Simulation summary

rhombohedral Sc3Ni8Pt (R3m) by r2SCAN => n(Sc 3d) per atom summed over filled states 1.9, occupied Sc 3d band centre relative to E_F -2.40 eV, n(Ni 3d) per atom summed over filled states 8.9, occupied Ni 3d band centre relative to E_F -1.95 eV, n(Pt 5d) per atom summed over filled states 9.1, occupied Pt 5d band centre relative to E_F -3.21 eV
tetragonal ordered LaIn0.2Al0.8 (P4/mmm) by r2SCAN => n(In 5p) per atom summed over filled states 1.9, occupied In 5p band centre relative to E_F -1.45 eV, n(Al 3p) per atom summed over filled states 1.9, occupied Al 3p band centre relative to E_F -1.50 eV
Ni2RhGa (I-4m2) by r2SCAN => n(Ni 3d) per atom summed over filled states 8.8, occupied Ni 3d band centre relative to E_F -2.13 eV, n(Rh 4d) per atom summed over filled states 8.4, occupied Rh 4d band centre relative to E_F -2.93 eV, n(Ga 4s) per atom summed over filled states 1.2, occupied Ga 4s band centre relative to E_F -7.60 eV
K2TlLaBr6 (R3) by r²SCAN+rVV10 => n(La 4f) per atom summed over filled states 0.2, occupied La 4f band center relative to the valence band maximum -1.10 eV, n(Br 4p) per atom summed over filled states 5.5, occupied Br 4p band center relative to the valence band maximum -1.40 eV
orthorhombic Sc2Rh2In (Immm) by r2SCAN => n(In 5p) per atom summed over filled states 2.4, occupied In 5p band centre relative to E_F -2.96 eV
trigonal La2Au6Sn (P-3m1) by r2SCAN => n(Sn 5s) per atom summed over filled states 1.5, occupied Sn 5s band centre relative to E_F -7.73 eV, n(Sn 5p) per atom summed over filled states 3.0, occupied Sn 5p band centre relative to E_F -3.37 eV
rhombohedral K3CeNp3S8 (R-3m) by r²SCAN+rVV10 => n(K 3p) per atom summed over filled states 6.0, occupied K 3p band centre relative to E_F -14.30 eV, n(Ce 5d) per atom summed over filled states 1.9, n(Ce 4f) per atom summed over filled states 1.2, occupied Ce 4f band centre relative to E_F -0.63 eV, n(Np 6d) per atom summed over filled states 2.0
Pb2Hg4O(NO3)6 (Fd-3m) by r2SCAN => n(N 2p) per atom summed over filled states 1.8, occupied N 2p band center relative to the valence band maximum -7.35 eV, n(O 2p) per atom summed over filled states 4.5, occupied O 2p band center relative to the valence band maximum -2.86 eV
rhombohedral Ti2Te3 (R-3) by r²SCAN+rVV10 => n(Ti 3d) per atom summed over filled states 2.9, occupied Ti 3d band centre relative to E_F -2.20 eV, n(Te 5s) per atom summed over filled states 1.8, occupied Te 5s band centre relative to E_F -11.76 eV, n(Te 5p) per atom summed over filled states 4.5, occupied Te 5p band centre relative to E_F -3.43 eV
CaYPt2 (P4/mmm) by r2SCAN => n(Y 4d) per atom summed over filled states 2.1, occupied Y 4d band centre relative to E_F -3.20 eV, n(Pt 5d) per atom summed over filled states 9.2, occupied Pt 5d band centre relative to E_F -3.19 eV
monoclinic Ba6Sb2AsTe (P2_1/c) by r²SCAN+rVV10 => n(As 4s) per atom summed over filled states 1.8, occupied As 4s band centre relative to E_F -9.91 eV, n(As 4p) per atom summed over filled states 5.0, occupied As 4p band centre relative to E_F -2.02 eV, n(Te 5s) per atom summed over filled states 1.9, occupied Te 5s band centre relative to E_F -11.50 eV
orthorhombic Sc2PdCuIn4 (Amm2) by r2SCAN => n(In 5s) per atom summed over filled states 1.1, occupied In 5s band centre relative to E_F -6.29 eV, n(In 5p) per atom summed over filled states 2.4, occupied In 5p band centre relative to E_F -3.18 eV
rhombohedral SnTa3(PO4)6 (R3) by r2SCAN => n(P 3p) per atom summed over filled states 1.0, occupied P 3p band center relative to the valence band maximum -9.43 eV, n(O 2p) per atom summed over filled states 4.7, occupied O 2p band center relative to the valence band maximum -6.94 eV
orthorhombic dicesium chromate (Cs2CrO4) (Pnma) by r2SCAN => n(Cs 5p) per atom summed over filled states 5.9, occupied Cs 5p band center relative to the valence band maximum -5.98 eV, n(Cr 3d) per atom summed over filled states 3.9, occupied Cr 3d band center relative to the valence band maximum -3.06 eV, n(O 2p) per atom summed over filled states 4.8, occupied O 2p band center relative to the valence band maximum -1.51 eV
trigonal Ni3Zn2Ge (P-3m1) by r2SCAN => n(Ni 3d) per atom summed over filled states 9.0, occupied Ni 3d band centre relative to E_F -2.04 eV, n(Zn 3d) per atom summed over filled states 10, occupied Zn 3d band centre relative to E_F -7.68 eV, n(Ge 4s) per atom summed over filled states 1.5, occupied Ge 4s band centre relative to E_F -9.98 eV
orthorhombic TiV2Cr2 (Cmcm) by r2SCAN => n(Ti 3d) per atom summed over filled states 2.9, occupied Ti 3d band centre relative to E_F -1.65 eV, n(V 3d) per atom summed over filled states 3.9, occupied V 3d band centre relative to E_F -1.42 eV, n(Cr 3d) per atom summed over filled states 5.2, occupied Cr 3d band centre relative to E_F -1.62 eV
orthorhombic YbBiGeO5 (Pbca) by r2SCAN => n(Yb 5d) per atom summed over filled states 1.1, occupied Yb 5d band center relative to the valence band maximum -3.05 eV, n(Yb 4f) per atom summed over filled states 13, occupied Yb 4f band center relative to the valence band maximum -1.23 eV, n(Bi 6s) per atom summed over filled states 1.7, occupied Bi 6s band center relative to the valence band maximum -7.90 eV
orthorhombic SmZn2 (Imma) by r2SCAN => n(Sm 5d) per atom summed over filled states 2.8, occupied Sm 5d band centre relative to E_F -1.78 eV, n(Zn 3d) per atom summed over filled states 9.9, occupied Zn 3d band centre relative to E_F -7.20 eV
half-Heusler ZrRuSb by r2SCAN => n(Zr 4d) per atom summed over filled states 2.9, occupied Zr 4d band centre relative to E_F -1.80 eV, n(Ru 4d) per atom summed over filled states 7.6, occupied Ru 4d band centre relative to E_F -1.84 eV, n(Sb 5s) per atom summed over filled states 1.5, occupied Sb 5s band centre relative to E_F -9.70 eV
orthorhombic Ca2PdSn6 (Amm2) by r2SCAN => n(Pd 4d) per atom summed over filled states 9.4, occupied Pd 4d band centre relative to E_F -3.50 eV, n(Sn 5s) per atom summed over filled states 1.5, occupied Sn 5s band centre relative to E_F -7.17 eV, n(Sn 5p) per atom summed over filled states 2.8, occupied Sn 5p band centre relative to E_F -2.58 eV
rhombohedral TlYbSe2 (R-3m) by r²SCAN+rVV10 => n(Tl 6s) per atom summed over filled states 1.8, occupied Tl 6s band centre relative to E_F -4.08 eV, n(Tl 6p) per atom summed over filled states 1.0, n(Yb 5d) per atom summed over filled states 1.9, n(Yb 4f) per atom summed over filled states 13.4, occupied Yb 4f band centre relative to E_F -1.38 eV
cubic BaSrMgSn (F-43m) by r2SCAN => n(Ba 5p) per atom summed over filled states 6.0, occupied Ba 5p band centre relative to E_F -14.24 eV, n(Sn 5s) per atom summed over filled states 1.8, occupied Sn 5s band centre relative to E_F -6.99 eV, n(Sn 5p) per atom summed over filled states 4.1, occupied Sn 5p band centre relative to E_F -1.58 eV
orthorhombic Ca2CuAu2 (Immm) by r2SCAN => n(Cu 3d) per atom summed over filled states 9.8, occupied Cu 3d band centre relative to E_F -2.53 eV, n(Au 5d) per atom summed over filled states 9.8, occupied Au 5d band centre relative to E_F -4.95 eV
monoclinic BaNbO2(AsO4) (P2_1/c) by r2SCAN => n(As 4p) per atom summed over filled states 1.2, occupied As 4p band center relative to the valence band maximum -4.53 eV, n(O 2p) per atom summed over filled states 5.0, occupied O 2p band center relative to the valence band maximum -1.97 eV
rhombohedral TlInBrCl (R3m) by r²SCAN+rVV10 => n(Tl 6s) per atom summed over filled states 1.9, occupied Tl 6s band center relative to the valence band maximum -4.56 eV, n(Tl 6p) per atom summed over filled states 0.8, n(In 5s) per atom summed over filled states 1.9, occupied In 5s band center relative to the valence band maximum -2.69 eV, n(In 5p) per atom summed over filled states 0.8
tetragonal ytterbium oxide bromide (YbOBr) (P4/nmm) by r²SCAN+rVV10 => n(Yb 5d) per atom summed over filled states 1.2, occupied Yb 5d band center relative to the valence band maximum -2.94 eV, n(Yb 4f) per atom summed over filled states 13.1, occupied Yb 4f band center relative to the valence band maximum -1.73 eV, n(O 2p) per atom summed over filled states 4.9, occupied O 2p band center relative to the valence band maximum -2.56 eV
monoclinic C8H9NO6 (Pc) by r²SCAN+rVV10 => n(C 2p) per atom summed over filled states 2.5, occupied C 2p band center relative to the valence band maximum -5.21 eV, n(H 1s) per atom summed over filled states 0.6, occupied H 1s band center relative to the valence band maximum -6.41 eV, n(O 2p) per atom summed over filled states 4.7, occupied O 2p band center relative to the valence band maximum -3.53 eV
Ba3Ir2Zn7 (I4/mmm) by r2SCAN => n(Ba 5p) per atom summed over filled states 6.0, occupied Ba 5p band centre relative to E_F -14.28 eV, n(Ir 5d) per atom summed over filled states 8.7, occupied Ir 5d band centre relative to E_F -2.55 eV, n(Zn 3d) per atom summed over filled states 10, occupied Zn 3d band centre relative to E_F -7.09 eV
monoclinic La4IrPt2 (C2/m) by r2SCAN => n(La 5d) per atom summed over filled states 2.0, occupied La 5d band centre relative to E_F -2.48 eV, n(La 4f) per atom summed over filled states 0.2, occupied La 4f band centre relative to E_F -2.49 eV, n(Ir 5d) per atom summed over filled states 8.0, occupied Ir 5d band centre relative to E_F -2.54 eV
tetragonal lithium nitridotungstate (Li6WN4) (P4_2/nmc) by r2SCAN => n(W 5d) per atom summed over filled states 3.6, occupied W 5d band center relative to the valence band maximum -3.31 eV, n(N 2p) per atom summed over filled states 4.5, occupied N 2p band center relative to the valence band maximum -1.88 eV
cubic barium bismuth oxide (Fm-3m) by r2SCAN => n(Ba 5p) per atom summed over filled states 5.9, occupied Ba 5p band centre relative to E_F -12.83 eV, n(Bi 6s) per atom summed over filled states 1.3, occupied Bi 6s band centre relative to E_F -9.02 eV, n(Bi 6p) per atom summed over filled states 1.2, occupied Bi 6p band centre relative to E_F -5.21 eV
double perovskite Sr2HoRuO6 by r2SCAN => n(Ho 5d) per atom summed over filled states 1.4, occupied Ho 5d band center relative to the valence band maximum -3.09 eV, n(Ru 4d) per atom summed over filled states 5.5, occupied Ru 4d band center relative to the valence band maximum -4.18 eV, n(O 2p) per atom summed over filled states 5.0, occupied O 2p band center relative to the valence band maximum -2.53 eV